First-principles data

## Nb<sub>4</sub>Co<sub>3</sub>IrPb<sub>4</sub> (space group P-43m, no. 215)
DFT-PBEsol results
formation energy: 0.0 eV/atom

## zinc hexafluorostannate (ZnSnF<sub>6</sub>) (space group R-3, no. 148)
DFT-HSE06 results
remark: doubtful: it includes the strain energy of another functional's geometry
formation energy: -2.6 eV/atom

## Pt<sub>3</sub>Pd<sub>2</sub>Cu (space group P-3m1, no. 164)
DFT-HSE06 results
remark: doubtful: it includes the strain energy of another functional's geometry
formation energy: -0.1 eV/atom

## SiGe3S8 (space group I-42m)
r2SCAN+D3(BJ) results
formation energy: -0.5 eV/atom

## Mg<sub>4</sub>AuZn<sub>3</sub> (space group R-3m, no. 166)
r2SCAN+SOC results
remark: doubtful: it includes the strain energy of another functional's geometry
formation energy: -0.2 eV/atom

## LiB<sub>6</sub>C (space group Amm2, no. 38)
AM05 results
remark: doubtful: it includes the strain energy of another functional's geometry
formation energy: -0.2 eV/atom

## Sc<sub>6</sub>TeS<sub>4</sub> (space group C2/m, no. 12)
DFT-r2SCAN results
formation energy: -1.8 eV/atom

## monoclinic Al1 Ge1 La1 O5 (space group C2/c, monoclinic)
DFT-r2SCAN results
formation energy: -3.0 eV/atom